| crystal | case | theory | result |
|---|---|---|---|
| gaseous Ru(C2Me2)(CO)4 | name: (2-butyne)tetracarbonylruthenium | ωB97M-V//ωB97X-D3(BJ) | C 2p AO contribution to the excess-electron MO (fragmented anion) 42 %; Ru 4d AO contribution to the excess-electron MO (fragmented anion) 20 %; O 2p AO contribution to the excess-electron MO (fragmented anion) 19 %; C 2s AO contribution to the excess-electron MO (fragmented anion) 9 %; fraction of the fragmented anion's excess-electron orbital lying outside the occupied free-atom shells 7 %; RMS radius of the excess-electron orbital in the fragmented anion 2.1 Å |
| gaseous GaMe3(SMe2) | name: (dimethyl sulfide)trimethylgallium | ωB97M-V//ωB97X-D3(BJ) | C 2p AO contribution to the excess-electron MO (fragmented anion) 97 %; RMS radius of the excess-electron orbital in the fragmented anion 1.2 Å |